BaO3 [Aea2], at 5 GPa by PBE0+SOC => calculated smallest direct gap 5.666 eV